| crystal | symmetry | method | net magnetic moment [μB/atom] |
|---|---|---|---|
| MgGeAs2 | I-42d | HSE06 | 0.00 |
| In3TlAs2P2 | Cmm2, #35 | r2SCAN | 0.00 |
| ordered Mg0.75Zn0.25O | Pm-3m, #221 | r2SCAN | 0.00 |
| ordered Ba2Ge0.5Si0.5As4 | I-4, #82 | r2SCAN+rVV10 | 0.00 |
| ZnAg2SiTe4 | I-42m, #121 | r2SCAN+rVV10 | 0.00 |
| Mg9Te2Se5S2 | Pmn2_1, #31 | r2SCAN+rVV10 | 0.00 |
| AcPb2IBrF5 | C2, #5 | r2SCAN+rVV10 | 0.00 |
| Be2GeSiAs4 | Cc | r2SCAN+rVV10 | 0.00 |
| MnCa3N3 | R-3c, #167 | r2SCAN | 0.29 |
| Cd27Be6Ga2S35 | P1 | HSEsol | 0.00 |
| TaTi47Hf15Si | Pm, #6 | r2SCAN | 0.00 |
| BiKO2 | C2/c, #15 | BEEF-vdW | 0.00 |